| formula | space group | functional | result | experiment |
|---|---|---|---|---|
| LiOH | P-3m1 | r2SCAN+rVV10 | formation energy -1.62 eV/atom | LiOH (P4/nmm): formation enthalpy = -484.93 kJ/mol (298.15 K) |
| Ca2PtIn | Fm-3m | PBE | formation energy -0.58 eV/atom | - |
| GaAs incorporating 15% GaP and 10^19.2 magnesium atoms per cm³, grown at 725 °C with anion share 0 under a hydrogen pressure of 10^−1.5 bar and subsequently heat-treated at 375 °C | - | VASP (PBEsol with hybrid band edges) | log10 of the holes per cm³ 18.29; log10 of the solubility per cm³ 17.98; supersaturation 0.261 eV | - |
| SrAlF5 | C2/c | an estimate of Eu²⁺'s light (r2SCAN+U ΔSCF and a learned potential's force constants, scaled to measurement) | estimated energy of Eu²⁺'s 5d-4f emission 3.33 eV | - |